Simulation summary

compound & space group & case & functional & remark & result \\
\hline
La3SnC & Pnma & (103) surface & r²SCAN & - & E$_{surf}$ 0.8 J m-2 \\
LaBiSc2O6 & Pmc21 & - & HSE & - & theoretical direct band gap 4.59 eV; theoretical fundamental gap including spin–orbit effects 3.95 eV; ρ$_{calc}$ 6.73 g/cm^3; E$_{compound}$ − E$_{competing}$ phases 46 meV/atom \\
trigonal La$_{4}$O$_{4}$SeTe & P$\bar{3}$m1 & point defect $\mathrm{As_{Se}}$ & the study of a defect in DD-RSH-CAM (on r2SCAN's structures) & - & E$_{A}$ − E$_{VBM}$ of the defect (DD-RSH-CAM) 0.29 eV; DD-RSH-CAM depth of the defect's deepest level from the nearer band edge 0.29 eV \\
Cu1 Nd2 O14 S2 Te2 & No. 2 & - & r2SCAN+U & 4f moments left out & maximum local magnetic moment 0.72 μB; J$_{s}$ 0.00 T; energetic preference for ferromagnetism over the lowest-lying alternative ordering -2 meV per magnetic atom \\
triclinic Li$_{6}$NaO$_{20}$RbSi$_{8}$ & P1 & - & r2SCAN+rVV10 & - & shear elastic modulus 29 GPa; Young's modulus 72 GPa \\
orthorhombic La$_{2}$Te$_{3}$Th & Immm & - & RPBE & - & adsorption energy of atomic hydrogen at the GGA-RPBE level -0.22 eV \\
palmierite-type Ba$_{3}$Nb$_{2}$O$_{8}$ & R$\bar{3}$m & - & GGA-PBEsol & - & ρ$_{calc}$ 5.46 g/cm^3; E$_{compound}$ − E$_{competing}$ phases 41 meV/atom \\
triclinic Ag$_{7}$As$_{16}$BeIn$_{23}$MgSe$_{16}$ & P1 & - & HSEsol & - & E$_{form}$ -0.5 eV per atom \\